First-principles data

Calculations on YMoO3 (space group R-3) with r2SCAN+U yield a density ρ of 5.80 g cm⁻³ and a formation energy with respect to competing phases of 78 meV per atom. Calculations on Ba2CdO3 (space group #15) with r2SCAN yield a density ρ of 6.27 g cm⁻³, a formation energy with respect to competing phases of 25 meV per atom and an energy of cohesion of 4.54 eV/atom.